A 2D form of trigonal Mg2CoBr6 (#162) (2 ML) was studied in r2SCAN+rVV10, where its magnetic moment equals 0.33 Bohr magnetons per atom.
orthorhombic Sr2Pb(001) (#62) (20.2 Å thick film) was studied in SevenNet-0 (machine-learned potential), where its surface energy γ equals 0.42 J/m2.
Co2Ni3Al5 (C2/m) was studied in DFT (r2SCAN), where its theoretical energy gap equals 0.00 eV.
hexagonal LiBa2AgP2 (#187) was studied in hybrid DFT (HSE06), where its formation energy from the elements equals -0.95 eV per atom.